{"formula": "scheelite-type lanthanum arsenate", "xc": "r²SCAN", "formation energy from the elements [eV atom⁻¹]": -2.60, "experiment": "LaAsO4 (P21/c): formation enthalpy -1556.9 kJ/mol, or -2.6894 eV/atom (298 K)"}
{"formula": "SrPbCu2Sb2", "sg": "P-3m1", "xc": "GGA-PBEsol", "lowest zone-centre optic mode frequency (negative when imaginary) [cm^-1]": 47.98}
{"formula": "Hg₃ZnTe₄", "sg": "Pm, No. 6", "case": "under uniaxial strain of -3.6% in the [100] direction, other dimensions fixed", "xc": "Stillinger-Weber (force field)", "remark": "without LO-TO splitting", "ω_max(Γ) [cm^-1]": 264}
{"formula": "Mg₃AuCu₂", "sg": "P-3m1, No. 164", "xc": "AM05", "electronic DOS in a window of about ±0.2 eV centered on the Fermi energy [states/eV per atom]": 0.294}
{"formula": "Ba₄Sc₄As₃P", "sg": "I4mm, No. 107", "xc": "MACE-MPA-0 (machine-learned potential)", "formation energy from the elements [eV atom⁻¹]": -0.94}
{"formula": "InGa₂SbAs₂", "sg": "Imm2, No. 44", "xc": "r²SCAN+D3(BJ)", "remark": "doubtful: it includes the strain energy of another functional's geometry", "formation energy from the elements [eV atom⁻¹]": -0.30}
{"formula": "Pb₂MgSnTe₄", "sg": "R-3m, No. 166", "xc": "LDA", "calculated band gap Eg [eV]": 0.19}
{"formula": "Cs₂SrGe₂Se₂S₂", "sg": "C2/m, No. 12", "xc": "mBJ", "electron band mass [m₀]": 0.42}